Calculated properties

ZnF2(110) with one added ZnF2 unit, added Zn atom (originally bonded to 5 F) carrying 1 HCOO (the surface has 1 F fewer), 1.65 nm² cell by r2SCAN+rVV10 → Bader charge of the Zn atom 1.46 e, total Bader charge of the ligands -0.66 e, outward displacement of the Zn atom 0.37 Å, length of the Zn atom's shortest bond to the surface 1.86 Å, number of the Zn atom's remaining bonds to the surface 3
rhombohedral Bi2Se3, Zn incorporated on the Bi sublattice by r2SCAN+rVV10 → Bader charge of the Zn atom (defect charge -1) 0.79 e